Computed values

DFT-r2SCAN predicts that the (100) surface of A15 Mo3Sn (Pm-3n) (ending in half a plane of Mo over Mo2Sn) has a displacement of surface molybdenum atoms away from the middle of the slab of -0.35 Å.
r2SCAN+rVV10 with HSE06 band edges predicts that interstitial Li in InBr3 (R-3) (in the growth that favours it most) (remark: further charges may be stable) has a ΔEf(q = +1) with the Fermi energy at the VBM of -2.50 eV and a ΔEf(q = -1) with the Fermi energy at the VBM of 4.36 eV.
r2SCAN+U gives the (100) surface plane of spinel MnRh2O4 (half a plane of Mn termination above 2 O, from the bulk band edges) an ionization potential of 4.54 eV.
r2SCAN with HSE06 band edges predicts that the Br self-interstitial in K3B6O10Br (R3m) (under the most favorable growth conditions for the defect) has a formation energy with the Fermi level at midgap of 2.72 eV.
DFT-r2SCAN predicts that the (10-2) surface plane of BaGaSbO5 (C2/c) (2 O termination above BaGaSbO) has an energy of occupied surface states above the valence band maximum of 0.71 eV and a mean tensile surface stress (τ11 + τ22)/2 of 0.1 N/m.
r2SCAN with HSE06 band edges predicts that the O vacancy in LiCl·H2O (Cmcm) (under the most favorable growth conditions for the defect) (remark: further charges may be stable) has a ΔEf(q = +2) with the Fermi energy at the VBM of -2.16 eV and a ΔEf(q = 0) with the Fermi energy at the VBM of 1.82 eV.
r2SCAN with HSE06 band edges gives C replacing P in Li4SrP2 (lithium strontium phosphide) (R-3m) (under the most favorable growth conditions for the defect) a ΔEf(q = +1) with the Fermi energy at the VBM of 2.07 eV, a ΔEf(q = 0) with the Fermi energy at the VBM of 2.40 eV and a ΔEf(q = -1) with the Fermi energy at the VBM of 3.38 eV.
r2SCAN+rVV10 predicts that electron self-trapping in Ba4Bi2O (barium bismuth oxide) (I4mm) (remark: no self-trapped carrier was found) has a trapping energy of 0.00 eV.
r2SCAN+rVV10 with HSE06 band edges predicts that Ce replacing In in zinc-blende indium phosphide (F-43m) has a trap level Et − Ev (+/0) of 0.25 eV and a trap depth Ec − Et (+/0) of 1.16 eV.
r2SCAN with HSE06 band edges predicts that CdSnF6 (cadmium tin fluoride) (R-3) (remark: only lower bounds) has a Fermi-level limit for hole doping measured upward from the top of the valence band of 0.72 eV and an n-type doping limit below the CBM of -0.23 eV.
r2SCAN with HSE06 band edges gives C replacing N in Al11O15N (P1) an emission FWHM at room temperature for hole capture in charge state -1 of 0.78 eV.
r2SCAN with HSE06 band edges predicts that K replacing Ba in Ba3Al4O9 (barium aluminum oxide) (P-1) (2i site at (0.3, 0.22, 0.46), under the growth conditions most favorable for the defect) (remark: further charges may be stable) has a ΔEf(q = 0) with the Fermi energy at the VBM of 1.30 eV and a ΔEf(q = -1) with the Fermi energy at the VBM of 2.96 eV.
r2SCAN+rVV10 predicts that PtV2Se6 (platinum vanadium selenide) (C2/m) has a shortest interlayer contact of 3.46 Å.
DD-RSH-CAM gives B on Zr's site in monoclinic ZrO2 (P21/c) a zero-phonon transition energy for electron capture by the q = 0 defect of 4.52 eV, a reorganization energy for electron capture by the q = 0 defect of 1.55 eV, an average phonon energy for electron capture in charge state 0 of 61 meV, a S (Huang–Rhys, lower bound) for e⁻ capture at q = 0 of 25.4, a classical NMP barrier (e⁻ capture, initial charge state 0) of 1.41 eV and a luminescence band maximum for radiative capture of an electron by the defect with charge 0 of 2.96 eV.
r2SCAN with HSE06 band edges gives Li replacing Mg in MgTeO4 (P2/c) (remark: further charges may be stable) a zero-phonon transition energy for electron capture by the q = 0 defect of 2.26 eV, a reorganization energy for electron capture by the q = 0 defect of 1.13 eV, an average phonon energy for electron capture in charge state 0 of 64 meV, a S (Huang–Rhys, lower bound) for e⁻ capture at q = 0 of 17.7, a classical NMP barrier (e⁻ capture, initial charge state 0) of 0.28 eV and a luminescence band maximum for radiative capture of an electron by the defect with charge 0 of 1.13 eV.
r2SCAN+U predicts that GdV2O4 (C2) has a volume of 11.5 Å³ per atom.
DFT-r2SCAN gives Y2Cu2O5 (yttrium copper oxide) (Pna21) a convex hull distance ΔE_hull of 31 meV per atom, an atomization energy per atom of 5.82 eV atom⁻¹ and a density of 5.42 g/cc.
r2SCAN+rVV10 with HSE06 band edges gives the I vacancy in rhombohedral bismuth triiodide (remark: further charges may be stable) a trap level Et − Ev (+/-) of 1.68 eV and a trap depth Ec − Et (+/-) of 1.40 eV.
r2SCAN+rVV10 with HSE06 band edges predicts that Li replacing Cd in HgCd2Se3 (mercury cadmium selenide) (Cc) (Wyckoff site 4a, (x, y, z) = (0.0, 0.25, 0.5), atomic chemical potentials minimizing the defect formation energy) has a ΔEf(q = +1) with the Fermi energy at the VBM of 1.05 eV, a ΔEf(q = 0) with the Fermi energy at the VBM of 0.88 eV and a ΔEf(q = -1) with the Fermi energy at the VBM of 0.92 eV.
r2SCAN+rVV10 gives the (210) surface plane of Pb3SnTe4 (lead tin telluride) (Pm-3m) (half a plane of Pb2Te2 termination above PbSnTe2) a surface energy γ̄ (mean of top and bottom surfaces) of 0.44 J/m2 and an average isotropic surface stress (positive = tensile) of 0.1 N/m.
DFT-r2SCAN predicts that the (001) surface plane of TmPd2Si2 (thulium palladium silicide) (I4/mmm) (half a plane of Si termination above Tm and, on the other side, half a plane of Si termination above 2 Pd) has a surface energy γ̄ (mean of top and bottom surfaces) of 1.66 J/m2 and an average isotropic surface stress (positive = tensile) of 1.4 N/m.
DFT-r2SCAN gives the (001) surface plane of Ag3AuF12 (silver gold fluoride) (P-1) (half a plane of F termination above F and F) a workfunction of 8.94 eV.
DFT-r2SCAN predicts that Au migration by the interstitial mechanism in Si2N2O (Cmc21) (orthorhombic, charge -1) has a [0 0 1] migration barrier of 0.58 eV.
DFT-HSE06 predicts that the (001) surface plane of åkermanite (dicalcium magnesium disilicate) (half a plane of Ca termination above 2 O, from the bulk band edges) has an electron affinity (EA) of -1.42 eV.